{"compound": "a-GeS2", "system": "one H2O molecule, bottleneck geometry for a single cell: centre to nearest atom of the empty glass 2.45 Å, shortest guest–glass separation H···S 2.22 Å", "method": "r²SCAN+rVV10", "remark": "a learned potential made the glass", "length of the hop over the barrier [Å]": 5.1, "largest net move of an atom of the glass in the hop over the barrier [Å]": 0.3, "barrier of that single hop from its shallower side (at coarser settings) [eV]": 0.37, "barrier of that single hop from its deeper side (at coarser settings) [eV]": 0.44}
{"compound": "boron-doped amorphous silica (4 B per 15 Si, Si30B8O72 supercell)", "system": "one N2 molecule, at one cell's bottleneck, in a ring of 7 Si, 3 B and 10 O atoms, centred 2.42 Å from the nearest atom of the undisturbed glass, closest contact N to B 2.66 Å", "method": "r²SCAN+rVV10", "remark": "the glass is a bond-switching model", "length of the hop over the barrier [Å]": 7.4, "largest net move of an atom of the glass in the hop over the barrier [Å]": 0.2, "barrier of that single hop from its shallower side (at coarser settings) [eV]": 0.58, "barrier of that single hop from its deeper side (at coarser settings) [eV]": 0.65}
{"compound": "amorphous MgSiO3", "system": "one He atom, at one cell's bottleneck, in a ring of 3 Mg, 1 Si and 4 O atoms, centred 2.02 Å from the nearest atom of the undisturbed glass, closest contact He to O 2.15 Å", "method": "r²SCAN+rVV10", "remark": "a learned potential made the glass", "length of the hop over the barrier [Å]": 3.9, "largest net move of an atom of the glass in the hop over the barrier [Å]": 0.3, "barrier of that single hop from its shallower side (at coarser settings) [eV]": 0.07, "barrier of that single hop from its deeper side (at coarser settings) [eV]": 0.74}